At the PBE level, K5Sr2P3 in Fmmm shows a calculated direct band gap of 0.436 eV.

According to optB88-vdW, Cu2ZnTiS4 in I-42m has a calculated direct band gap of 0.810 eV.

According to PBE0@PBE, lanarkite-type dilead molybdate has a calculated direct band gap of 4.991 eV.

At the HSE06@PBE level, K2TaNbO6 in Pm shows a calculated direct band gap of 4.117 eV.

According to GW (G0W0 from PBE), Cu2ScAlO4 in P-3m1 has a calculated direct band gap of 3.522 eV.

According to HSE06@PBE, KLiNb2O6 in R32 (at 3 GPa) has a calculated direct band gap of 3.903 eV.

At the PBE0@PBE level, sodium carbonate in C2/m (-0.75% biaxial strain in the (001) plane) shows a calculated direct band gap of 6.513 eV.

At the PBE+D3(BJ) level, Al4N3P in P-6m2 shows a calculated direct band gap of 0.289 eV.

At the GW (G0W0 from PBE) level, SrPbF4 in P4/mmm shows a calculated direct band gap of 7.391 eV.

According to B3LYP, TiSi2O6 in C2 (+2% uniaxial strain along [010]) has a calculated direct band gap of 6.449 eV.

At the r2SCAN level, K2HgF4 in I4/mmm shows a calculated direct band gap of 3.835 eV.

According to HSE06@PBE, a nanosheet of germanium selenide (+3% biaxial strain in its plane) has a calculated direct band gap of 1.801 eV.

According to PBEsol, Cs3BrI2 in C2/m (at 3 GPa) has a calculated direct band gap of 3.804 eV.

According to HSE06@PBE, Hf2GeSiO8 in Cmmm has a calculated direct band gap of 3.306 eV.

At the revPBE level, scandium oxysulfide in P63/mmc (+1.5% uniaxial strain along [1-100]) shows a calculated direct band gap of 2.806 eV.

According to revTPSS, Cd3ZnS3Se in R3m (+1.6% biaxial strain in the (10-10) plane) has a calculated direct band gap of 1.155 eV.

According to LDA, gold(III) oxide in Fdd2 has a calculated direct band gap of 0.999 eV.

According to HSE06@PBE, MgZnSe2 in P63mc has a calculated direct band gap of 2.792 eV.

According to GW (G0W0 from PBEsol), lanthanum yttrium oxide in P3m1 has a calculated direct band gap of 6.233 eV.

According to PBE+SOC, GeSnO4 in Cmmm has a calculated direct band gap of 1.025 eV.

At the WC level, Ga7AlP6Sb2 in Pm (-1% biaxial strain in the (001) plane) (remark: doubtful: the gap is so narrow that the bands may be crossed or inverted) shows a calculated direct band gap of 0.065 eV.

According to HSE06, CdHgSSe in R3m has a calculated direct band gap of 0.795 eV.

When GaN (P63mc) is measured, the band gap is 3.42 eV (wurtzite, 300 K). At the PBE0@PBE level, wurtzite GaN in P63mc shows a calculated direct band gap of 3.844 eV.

As measured, ZnSnSb2 (I-42d) has a band gap of 0.4 eV (chalcopyrite). At the HSEsol level, zinc tin antimonide in I-42d shows a calculated direct band gap of 0.500 eV.